Simulation summary

Q: What does r2SCAN meta-GGA give for Ti2RhIr5 (Amm2)?
A: The interband contribution to ε_2 at 3 eV is 35 and the interband contribution to ε_2 at 5 eV is 10.

Q: What does r2SCAN meta-GGA give for LaPdSi3 (I4mm)?
A: The interband contribution to ε_2 at 0.5 eV is 56, the interband contribution to ε_2 at 0.75 eV is 31, the interband contribution to ε_2 at 1 eV is 28, the interband contribution to ε_2 at 1.25 eV is 27, the interband contribution to ε_2 at 1.5 eV is 25 and the interband contribution to ε_2 at 2 eV is 23.

Task: estimate the r2SCAN meta-GGA result for HfZr2N (Cmc21).
Answer: interband contribution to ε_2 at 0.5 eV 57, interband contribution to ε_2 at 0.75 eV 29, interband contribution to ε_2 at 1 eV 32, interband contribution to ε_2 at 1.25 eV 24, interband contribution to ε_2 at 1.5 eV 21 and interband contribution to ε_2 at 2 eV 23

Task: estimate the r2SCAN meta-GGA result for CaRh4Sb12 (Im-3).
Answer: interband contribution to ε_2 at 3 eV 23 and interband contribution to ε_2 at 5 eV 8.1

Task: estimate the r2SCAN meta-GGA result for Nb3BP (Cmcm).
Answer: interband contribution to ε_2 at 0.5 eV 67, interband contribution to ε_2 at 0.75 eV 46, interband contribution to ε_2 at 1 eV 35, interband contribution to ε_2 at 1.25 eV 27, interband contribution to ε_2 at 1.5 eV 24 and interband contribution to ε_2 at 2 eV 22

Q: What does r2SCAN meta-GGA give for Rh5Ir (C2/m)?
A: The interband contribution to ε_2 at 0.5 eV is 125, the interband contribution to ε_2 at 0.75 eV is 72, the interband contribution to ε_2 at 1 eV is 58, the interband contribution to ε_2 at 1.25 eV is 53, the interband contribution to ε_2 at 1.5 eV is 50 and the interband contribution to ε_2 at 2 eV is 33.

Task: estimate the r²SCAN+rVV10 result for Bi4AuTe7 (P-3m1).
Answer: interband contribution to ε_2 at 3 eV 20 and interband contribution to ε_2 at 5 eV 2.7

Q: What does r2SCAN meta-GGA give for Ta5Al3 (C2/m)?
A: The interband contribution to ε_2 at 0.5 eV is 80, the interband contribution to ε_2 at 0.75 eV is 45, the interband contribution to ε_2 at 1 eV is 32, the interband contribution to ε_2 at 1.25 eV is 28, the interband contribution to ε_2 at 1.5 eV is 27 and the interband contribution to ε_2 at 2 eV is 22.

Task: estimate the r2SCAN meta-GGA result for CoPd3In2Se6 (P-3m1).
Answer: interband contribution to ε_2 at 0.5 eV 5.2, interband contribution to ε_2 at 0.75 eV 16, interband contribution to ε_2 at 1 eV 36, interband contribution to ε_2 at 1.25 eV 33, interband contribution to ε_2 at 1.5 eV 26 and interband contribution to ε_2 at 2 eV 20

Task: estimate the r2SCAN meta-GGA result for Sc4Ni3Ru (P4/mmm).
Answer: interband contribution to ε_2 at 3 eV 13 and interband contribution to ε_2 at 5 eV 12

Q: What does r2SCAN meta-GGA give for CuZn2Ga (Cmcm)?
A: The interband contribution to ε_2 at 3 eV is 16 and the interband contribution to ε_2 at 5 eV is 4.3.

Q: What does r2SCAN meta-GGA give for Sr2Ag6GaAl (C2/m)?
A: The interband contribution to ε_2 at 3 eV is 4.5 and the interband contribution to ε_2 at 5 eV is 3.5.